Relaxed structures from a DFT study of interstitial Cu at the Sb core of the 90° Shockley partial in GaSb (F-43m)

They can include metastable forms and reference structures, such as a clean host or a free molecule. Learned potentials proposed many of the starting structures, and made any amorphous part.

The defect in the dipole's cell (CuGa288Sb288, charge +1), relaxed in r2SCAN:
577
Lattice="21.2393 -21.3152 0.0118 23.7565 21.3152 -0.032 0 0 17.3492" pbc="T T T"
Sb 22.124 -18.205 0.013
Ga 24.601 -17.307 0.014
Sb 16.972 -14.64 0.009
Sb 24.487 -14.649 0.01
Ga 19.48 -13.752 0.014
Ga 26.955 -13.715 0.006
Sb 11.878 -11.111 0.017
Sb 19.439 -11.089 0.011
Sb 26.919 -11.073 0.003
Ga 21.946 -10.21 0.009
Sb 29.428 -7.561 -0.001
Sb 21.974 -7.549 0.012
Ga 16.977 -6.652 0.003
Ga 24.479 -6.66 0.009
Ga 31.922 -6.698 0.016
Ga 9.312 -6.626 0.014
Sb 31.957 -4.053 0.018
Sb 9.221 -3.957 0.018
Sb 17.099 -3.989 -0.001
Sb 24.586 -4.001 0.018
Ga 4.162 -3.105 0.016
Ga 19.648 -3.115 0.006
Ga 27.09 -3.103 0.01
Sb 19.998 -0.466 0.007
Sb 27.378 -0.447 0.013
Ga 1.262 0.454 0.038
Ga 22.509 0.452 -0.005
Sb 22.856 3.1 0.003
Sb 30.426 3.076 -0.008
Sb 38.356 3.056 0.002
Sb 15.524 3.23 0.003
Ga 33.055 3.864 0.04
Ga 18.003 4.049 0.003
Ga 25.382 4.003 0.005
Ga 40.848 4.016 -0.013
Sb 33.091 6.571 0.008
Sb 18.076 6.683 0.004
Sb 25.507 6.663 0.001
Ga 28.029 7.544 0.005
Ga 35.619 7.504 -0.015
Ga 20.56 7.561 -0.003
Sb 20.584 10.21 -0.004
Sb 28.07 10.21 -0.003
Ga 15.617 11.047 0.014
Ga 23.072 11.104 -0.01
Ga 30.589 11.089 0.004
Sb 15.592 13.683 0.042
Sb 23.034 13.762 -0.016
Sb 30.564 13.763 -0.009
Ga 18.066 14.572 -0.024
Ga 25.528 14.653 -0.015
Sb 25.422 17.313 -0.022
Ga 20.42 18.175 -0.02
Ga 34.461 -3.263 0.129
Sb 3.796 -0.446 0.101
Ga 8.604 0.434 0.08
Ga 14.949 0.67 0.338
Sb 34.976 -0.687 0.631
Ga 12.659 0.661 1.341
Sb 37.618 -0.662 1.912
Sb 13.229 -3.864 2.007
Sb 11.878 3.152 2.029
Sb 30.628 -11.098 2.149
Ga 13.174 -6.556 2.096
Ga 15.854 -3.05 2.147
Sb 31.046 -0.492 2.134
Ga 7.037 4.058 2.124
Ga 14.293 4.143 2.135
Sb 36.88 6.56 2.15
Ga 9.421 7.589 2.105
Sb 21.671 17.283 2.145
Ga 24.14 18.19 2.146
Sb 18.395 -18.195 2.176
Ga 20.883 -17.292 2.183
Sb 20.751 -14.639 2.178
Sb 28.189 -14.619 2.156
Ga 15.651 -13.803 2.177
Ga 23.243 -13.754 2.176
Sb 15.647 -11.113 2.171
Sb 23.198 -11.098 2.174
Ga 33.13 -10.286 2.16
Ga 10.624 -10.171 2.188
Ga 18.168 -10.214 2.182
Ga 25.688 -10.202 2.175
Sb 33.116 -7.662 2.163
Sb 10.638 -7.472 2.178
Sb 18.204 -7.54 2.19
Sb 25.712 -7.55 2.174
Ga 35.595 -6.819 2.25
Ga 20.73 -6.665 2.183
Ga 28.207 -6.671 2.165
Sb 5.466 -3.97 2.193
Sb 20.849 -4 2.195
Sb 28.294 -4.016 2.17
Ga 38.009 -3.273 2.15
Ga 30.79 -3.153 2.189
Ga 23.371 -3.101 2.185
Ga 7.975 -3.026 2.229
Sb 16.404 -0.432 2.248
Sb 23.655 -0.445 2.197
Ga 18.896 0.44 2.209
Ga 26.175 0.467 2.171
Ga 42.565 0.475 2.153
Sb 4.599 3.102 2.172
Sb 19.154 3.095 2.174
Sb 26.62 3.106 2.174
Ga 36.932 3.85 2.157
Ga 21.649 3.995 2.175
Ga 29.195 3.978 2.18
Sb 29.29 6.649 2.174
Sb 21.771 6.653 2.168
Sb 14.355 6.756 2.17
Ga 31.842 7.492 2.191
Ga 16.854 7.553 2.171
Ga 24.27 7.557 2.168
Sb 16.861 10.187 2.177
Sb 24.313 10.218 2.163
Sb 31.872 10.191 2.17
Ga 19.341 11.08 2.165
Ga 26.819 11.112 2.163
Sb 19.303 13.728 2.158
Sb 26.798 13.777 2.157
Ga 21.779 14.629 2.155
Ga 29.307 14.677 2.163
Sb 23.817 20.852 2.163
Sb 35.562 -4.19 2.321
Ga 5.098 0.459 2.253
Sb 34.28 2.995 2.266
Sb 7.684 -0.36 2.416
Ga 33.515 0.43 2.537
Sb 12.669 -0.38 3.872
Ga 12.076 -2.979 4.228
Sb 41.263 -0.467 4.238
Ga 38.693 0.447 4.165
Ga 10.679 4.103 4.23
Sb 16.969 -14.653 4.34
Sb 24.48 -14.652 4.346
Ga 19.478 -13.762 4.344
Ga 26.96 -13.766 4.34
Sb 19.444 -11.1 4.343
Sb 26.905 -11.119 4.339
Ga 29.389 -10.252 4.324
Ga 14.391 -10.166 4.329
Ga 21.951 -10.216 4.342
Sb 21.986 -7.556 4.343
Sb 29.38 -7.619 4.333
Sb 14.409 -7.471 4.304
Ga 31.881 -6.848 4.332
Ga 24.488 -6.657 4.341
Sb 31.874 -4.233 4.331
Sb 39.227 -4.077 4.341
Sb 24.603 -4 4.342
Ga 27.108 -3.106 4.338
Sb 27.373 -0.451 4.331
Ga 29.876 0.428 4.289
Ga 1.272 0.461 4.338
Sb 15.441 3.102 4.282
Sb 22.863 3.104 4.347
Sb 38.326 3.088 4.305
Sb 8.206 3.225 4.326
Ga 17.93 3.974 4.335
Ga 25.389 4.01 4.34
Ga 40.845 4.002 4.302
Sb 18.046 6.628 4.336
Sb 10.657 6.733 4.26
Sb 25.517 6.674 4.337
Ga 20.534 7.527 4.335
Ga 35.626 7.5 4.329
Ga 13.134 7.595 4.339
Ga 28.04 7.566 4.335
Sb 13.122 10.218 4.34
Sb 20.571 10.181 4.329
Sb 28.093 10.238 4.33
Ga 23.058 11.087 4.332
Ga 30.617 11.139 4.329
Sb 23.025 13.746 4.325
Sb 30.628 13.829 4.324
Ga 18.064 14.59 4.333
Ga 25.517 14.638 4.324
Sb 25.401 17.297 4.317
Ga 20.421 18.194 4.302
Sb 22.131 -18.203 4.351
Ga 24.608 -17.303 4.353
Sb 11.881 -11.113 4.35
Ga 16.952 -6.614 4.357
Ga 9.394 -6.507 4.355
Sb 17.039 -3.94 4.37
Sb 9.417 -3.794 4.359
Ga 4.132 -3.12 4.351
Ga 19.608 -3.092 4.361
Sb 3.777 -0.458 4.357
Sb 19.957 -0.442 4.444
Ga 15.15 0.43 4.397
Ga 22.494 0.455 4.398
Sb 30.43 3.054 4.365
Ga 33.054 3.889 4.442
Sb 33.09 6.587 4.391
Ga 15.627 11.022 4.353
Sb 15.612 13.649 4.378
Ga 34.294 -3.303 4.49
Ga 8.795 0.659 4.685
Sb 33.792 -0.708 4.986
Ga 11.075 0.647 5.697
Sb 31.177 -0.668 6.305
Sb 37.702 -0.507 6.382
Ga 42.504 0.453 6.423
Sb 11.828 3.137 6.379
Ga 9.43 7.576 6.448
Sb 18.362 -18.207 6.51
Ga 20.859 -17.308 6.517
Sb 20.737 -14.65 6.518
Sb 28.187 -14.61 6.525
Ga 23.233 -13.767 6.517
Ga 15.702 -13.748 6.508
Sb 15.673 -11.075 6.494
Sb 23.187 -11.109 6.515
Sb 30.631 -11.102 6.491
Ga 33.122 -10.253 6.521
Ga 10.626 -10.175 6.519
Ga 18.192 -10.199 6.51
Ga 25.677 -10.218 6.506
Sb 25.697 -7.567 6.511
Sb 33.111 -7.627 6.527
Sb 10.637 -7.477 6.521
Sb 18.228 -7.535 6.507
Ga 35.605 -6.817 6.548
Ga 20.751 -6.66 6.511
Ga 28.192 -6.706 6.506
Ga 13.169 -6.56 6.493
Sb 28.254 -4.061 6.511
Sb 5.441 -4.003 6.51
Sb 20.876 -4 6.51
Sb 13.215 -3.866 6.482
Ga 30.747 -3.268 6.487
Ga 37.968 -3.174 6.483
Ga 7.938 -3.052 6.508
Ga 23.402 -3.101 6.515
Sb 23.745 -0.452 6.533
Ga 26.258 0.471 6.523
Sb 4.598 3.118 6.512
Sb 19.125 3.088 6.514
Sb 26.618 3.117 6.513
Ga 14.311 4.006 6.469
Ga 21.635 3.986 6.509
Ga 29.171 3.998 6.505
Ga 37.04 3.98 6.51
Ga 7.049 4.069 6.522
Sb 21.762 6.649 6.507
Sb 14.334 6.656 6.491
Sb 29.284 6.665 6.507
Sb 36.952 6.651 6.493
Ga 16.828 7.508 6.504
Ga 24.266 7.546 6.504
Ga 31.819 7.544 6.527
Sb 16.856 10.146 6.512
Sb 24.309 10.208 6.501
Sb 31.862 10.224 6.507
Ga 19.335 11.054 6.497
Ga 26.815 11.096 6.499
Sb 19.31 13.702 6.488
Sb 26.786 13.76 6.492
Ga 21.775 14.639 6.488
Ga 29.293 14.649 6.489
Sb 21.668 17.3 6.478
Ga 24.141 18.204 6.483
Sb 23.815 20.868 6.466
Sb 35.574 -4.189 6.593
Ga 15.805 -3.011 6.56
Sb 7.349 -0.434 6.616
Ga 18.654 0.448 6.599
Ga 4.874 0.457 6.559
Sb 34.521 3.053 6.596
Sb 16.057 -0.35 6.746
Ga 35.264 0.475 6.815
Sb 11.071 -0.414 8.208
Ga 38.892 0.413 8.541
Sb 14.444 -7.518 8.64
Sb 39.215 -4.098 8.634
Ga 11.723 -3.01 8.556
Sb 27.555 -0.456 8.623
Sb 41.39 -0.47 8.626
Ga 30.153 0.443 8.613
Sb 30.478 3.09 8.643
Ga 10.694 4.086 8.563
Sb 10.647 6.715 8.616
Ga 18.064 14.575 8.645
Ga 20.413 18.18 8.646
Sb 22.122 -18.206 8.688
Ga 24.6 -17.307 8.689
Sb 16.971 -14.644 8.683
Sb 24.486 -14.649 8.686
Ga 19.479 -13.753 8.688
Ga 26.954 -13.715 8.68
Sb 11.884 -11.102 8.691
Sb 19.442 -11.088 8.686
Sb 26.918 -11.074 8.679
Ga 14.404 -10.198 8.668
Ga 21.951 -10.206 8.684
Ga 29.411 -10.206 8.66
Sb 29.427 -7.562 8.675
Sb 21.985 -7.544 8.686
Ga 24.493 -6.654 8.685
Ga 31.922 -6.705 8.693
Ga 9.312 -6.626 8.691
Ga 16.98 -6.649 8.678
Sb 31.967 -4.059 8.691
Sb 9.221 -3.957 8.695
Sb 17.102 -3.986 8.674
Sb 24.614 -3.993 8.688
Ga 4.161 -3.105 8.691
Ga 19.651 -3.111 8.683
Ga 27.128 -3.097 8.685
Sb 20.003 -0.462 8.684
Ga 1.251 0.452 8.702
Ga 22.518 0.453 8.675
Sb 38.349 3.048 8.662
Sb 8.271 3.111 8.662
Sb 22.859 3.101 8.679
Sb 15.522 3.231 8.68
Ga 33.078 3.916 8.709
Ga 25.385 4.006 8.681
Ga 40.841 4.009 8.659
Ga 18 4.053 8.681
Sb 33.1 6.606 8.677
Sb 18.073 6.686 8.681
Sb 25.507 6.665 8.677
Ga 28.031 7.542 8.68
Ga 35.632 7.517 8.662
Ga 13.133 7.561 8.656
Ga 20.557 7.565 8.675
Sb 13.122 10.191 8.666
Sb 20.582 10.213 8.674
Sb 28.071 10.209 8.673
Ga 15.624 11.012 8.677
Ga 23.07 11.108 8.667
Ga 30.589 11.092 8.682
Sb 15.606 13.639 8.691
Sb 23.033 13.765 8.66
Sb 30.564 13.765 8.668
Ga 25.526 14.655 8.661
Sb 25.419 17.315 8.653
Ga 34.475 -3.282 8.801
Sb 3.789 -0.446 8.771
Ga 8.605 0.433 8.758
Ga 14.943 0.673 9.017
Sb 34.967 -0.689 9.183
Ga 12.656 0.662 10.022
Sb 37.61 -0.662 10.586
Sb 13.229 -3.864 10.683
Sb 11.876 3.153 10.707
Sb 18.388 -18.197 10.849
Sb 28.188 -14.617 10.831
Sb 15.65 -11.112 10.845
Sb 23.202 -11.096 10.849
Sb 30.624 -11.095 10.826
Ga 33.119 -10.27 10.845
Ga 28.217 -6.663 10.846
Ga 13.175 -6.556 10.771
Ga 37.993 -3.279 10.816
Ga 15.854 -3.05 10.821
Sb 23.723 -0.446 10.84
Ga 26.278 0.452 10.796
Ga 42.543 0.469 10.804
Sb 4.598 3.103 10.847
Sb 26.642 3.101 10.836
Ga 36.929 3.843 10.823
Ga 21.649 3.998 10.848
Ga 29.218 3.957 10.848
Ga 7.036 4.059 10.799
Ga 14.291 4.144 10.812
Sb 29.302 6.635 10.84
Sb 36.886 6.556 10.822
Sb 21.77 6.656 10.843
Sb 14.354 6.756 10.848
Ga 9.419 7.591 10.781
Ga 24.27 7.558 10.843
Sb 24.312 10.22 10.839
Sb 31.873 10.191 10.848
Ga 19.337 11.087 10.84
Ga 26.818 11.112 10.838
Sb 19.296 13.736 10.834
Sb 26.796 13.777 10.833
Ga 21.773 14.635 10.829
Ga 29.305 14.677 10.84
Sb 21.661 17.289 10.816
Ga 24.132 18.192 10.817
Sb 23.801 20.854 10.824
Ga 20.876 -17.294 10.856
Sb 20.75 -14.64 10.853
Ga 15.653 -13.802 10.852
Ga 23.243 -13.753 10.851
Ga 10.627 -10.172 10.865
Ga 18.171 -10.212 10.856
Ga 25.692 -10.197 10.852
Sb 33.106 -7.643 10.856
Sb 10.639 -7.472 10.854
Sb 18.21 -7.537 10.863
Sb 25.721 -7.545 10.852
Ga 35.61 -6.883 10.886
Ga 20.736 -6.661 10.856
Sb 5.464 -3.97 10.869
Sb 20.863 -3.996 10.864
Sb 28.318 -4.007 10.852
Ga 23.39 -3.097 10.852
Ga 30.819 -3.144 10.869
Ga 7.972 -3.025 10.904
Sb 31.125 -0.492 10.873
Sb 16.403 -0.431 10.921
Ga 18.894 0.444 10.881
Ga 5.092 0.459 10.925
Sb 34.285 3 10.905
Sb 19.153 3.1 10.85
Ga 31.848 7.493 10.869
Ga 16.853 7.556 10.851
Sb 16.86 10.189 10.858
Sb 35.583 -4.279 10.95
Sb 7.68 -0.36 11.091
Ga 33.592 0.417 11.133
Sb 12.669 -0.381 12.549
Ga 38.734 0.429 12.827
Ga 12.075 -2.98 12.903
Sb 41.302 -0.458 12.931
Ga 10.678 4.107 12.906
Sb 10.657 6.738 12.935
Sb 22.129 -18.2 13.025
Ga 24.607 -17.299 13.027
Sb 16.969 -14.658 13.015
Sb 24.485 -14.646 13.02
Ga 19.476 -13.764 13.019
Ga 26.965 -13.752 13.015
Sb 11.884 -11.119 13.025
Sb 19.444 -11.101 13.018
Sb 26.919 -11.102 13.016
Ga 14.392 -10.167 13.003
Ga 21.951 -10.216 13.017
Ga 29.403 -10.217 13.001
Sb 21.987 -7.555 13.017
Sb 29.413 -7.578 13.014
Sb 14.41 -7.472 12.978
Ga 24.489 -6.656 13.016
Ga 31.906 -6.728 13.021
Ga 16.954 -6.614 13.029
Ga 9.393 -6.508 13.031
Sb 39.219 -4.058 13.018
Sb 24.61 -3.999 13.015
Sb 17.043 -3.939 13.04
Sb 9.416 -3.795 13.034
Ga 4.127 -3.118 13.025
Ga 19.615 -3.091 13.027
Ga 27.117 -3.105 13.02
Sb 35.067 -0.705 12.993
Sb 3.768 -0.457 13.027
Sb 27.397 -0.453 12.998
Ga 22.522 0.45 13.039
Ga 29.909 0.425 13.036
Ga 1.26 0.461 13.003
Sb 15.441 3.101 12.957
Sb 22.87 3.101 13.012
Sb 30.438 3.053 13.047
Sb 38.316 3.072 12.979
Sb 8.206 3.227 13.001
Ga 17.929 3.979 13.011
Ga 25.399 4.001 13.005
Ga 40.831 3.994 12.977
Sb 18.044 6.634 13.017
Sb 25.522 6.667 13.005
Ga 20.533 7.529 13.009
Ga 35.631 7.493 13.003
Ga 13.133 7.603 13.015
Ga 28.046 7.556 13.003
Sb 13.122 10.227 13.016
Sb 20.568 10.184 13.004
Sb 28.095 10.231 13.001
Ga 15.628 11.035 13.036
Ga 23.056 11.09 13.006
Ga 30.618 11.135 13.007
Sb 23.02 13.749 12.999
Sb 30.627 13.826 13
Ga 18.058 14.607 13.008
Ga 25.513 14.64 12.997
Sb 25.395 17.299 12.99
Ga 20.421 18.202 12.979
Sb 31.926 -4.094 13.051
Ga 34.397 -3.247 13.085
Sb 19.976 -0.442 13.101
Ga 15.151 0.429 13.071
Ga 33.062 3.867 13.1
Sb 33.098 6.572 13.065
Sb 15.607 13.661 13.059
Ga 8.793 0.66 13.359
Ga 11.074 0.648 14.37
Cu 33.341 -0.422 14.755
Sb 37.816 -0.48 15.126
Ga 42.534 0.457 15.11
Sb 11.828 3.138 15.052
Ga 14.312 4.005 15.142
Ga 9.431 7.585 15.121
Sb 23.835 20.87 15.15
Sb 18.36 -18.208 15.185
Ga 20.856 -17.309 15.192
Sb 20.737 -14.652 15.192
Sb 28.19 -14.605 15.199
Ga 15.7 -13.752 15.182
Ga 23.232 -13.769 15.191
Sb 15.671 -11.079 15.169
Sb 23.185 -11.112 15.189
Sb 30.636 -11.091 15.164
Ga 10.625 -10.18 15.193
Ga 18.19 -10.202 15.184
Ga 25.673 -10.221 15.181
Ga 33.122 -10.231 15.191
Sb 25.688 -7.574 15.187
Sb 33.117 -7.601 15.197
Sb 10.637 -7.481 15.195
Sb 18.225 -7.538 15.18
Ga 35.608 -6.779 15.234
Ga 20.747 -6.662 15.183
Ga 28.179 -6.712 15.184
Ga 13.169 -6.562 15.167
Sb 28.238 -4.076 15.199
Sb 5.438 -4.003 15.183
Sb 20.871 -4.003 15.181
Sb 13.217 -3.867 15.155
Ga 30.7 -3.197 15.204
Ga 37.977 -3.159 15.179
Ga 7.936 -3.052 15.181
Ga 23.397 -3.105 15.184
Ga 15.808 -3.013 15.232
Sb 30.968 -0.6 15.211
Sb 23.728 -0.455 15.194
Ga 4.869 0.458 15.23
Ga 26.233 0.47 15.176
Sb 4.598 3.12 15.185
Sb 19.129 3.086 15.184
Sb 26.615 3.114 15.185
Ga 21.64 3.981 15.177
Ga 29.169 4 15.183
Ga 37.033 3.966 15.187
Ga 7.048 4.073 15.196
Sb 21.765 6.645 15.177
Sb 36.95 6.64 15.172
Sb 14.335 6.656 15.162
Sb 29.283 6.664 15.182
Ga 16.825 7.521 15.184
Ga 24.269 7.541 15.173
Ga 31.824 7.527 15.202
Sb 16.851 10.162 15.199
Sb 24.31 10.204 15.171
Sb 31.865 10.212 15.182
Ga 19.334 11.059 15.172
Ga 26.816 11.092 15.17
Sb 19.305 13.707 15.161
Sb 26.785 13.757 15.163
Ga 21.773 14.64 15.165
Ga 29.292 14.649 15.162
Sb 21.666 17.299 15.153
Ga 24.14 18.203 15.16
Sb 35.573 -4.149 15.259
Sb 7.346 -0.433 15.288
Ga 18.667 0.445 15.261
Sb 34.513 3.025 15.272
Sb 16.067 -0.352 15.415
Ga 35.374 0.482 15.566
Sb 11.071 -0.414 16.881
Ga 11.723 -3.01 17.228
Ga 10.694 4.088 17.236
Ga 14.399 -10.204 17.341
Ga 29.413 -10.205 17.335
Sb 14.441 -7.523 17.315
Sb 39.222 -4.103 17.318
Sb 41.446 -0.471 17.323
Ga 38.976 0.442 17.284
Ga 29.887 0.46 17.331
Sb 8.271 3.113 17.335
Sb 10.649 6.717 17.287
Ga 13.137 7.561 17.324
Sb 13.127 10.191 17.328
